1. luzonite-type Ga0.75Al0.25As, rhodium dopant on an aluminum site (RhAl), an ordered alloy: HSE06 hybrid DFT (remark: less sure for a partly filled d or f shell; a lower state may be missing; a charge may not be stable) transition level ε(0/+) measured from the VBM 0.54 eV, transition level ε(0/+) measured down from the CBM 1.13 eV, transition level ε(-/0) measured from the VBM 0.72 eV, transition level ε(-/0) measured down from the CBM 0.96 eV
2. a-In–Ga–Zn–O with cation ratio In:Ga:Zn = 3:2:1, Ga atom (with a share of the trapped electrons; neighbours O at 1.86, 1.93 and 2.14 Å; nearest metal Zn at 2.33 Å; 1.82 Å from the defect) at an O vacancy holding one H (charge -1; as H on metal; the missing O was bonded to 1 In, 1 Ga and 2 Zn; nearest metals Ga at 1.8 Å, Zn at 1.8 Å, In at 2.4 Å, Zn at 2.4 Å and Ga at 2.6 Å): LAK ΔSCF on r²SCAN geometries (remark: not checked against measurements; a learned potential made the glass; it may ionize in a larger cell; metals trap two of the electrons, and in HSE06 such forms are almost never as stable as charge +1; without the cell's charged background, about 0.2 eV higher per unit of positive charge) ΔEB(Ga 2p) with respect to the pristine-film Ga average -0.69 eV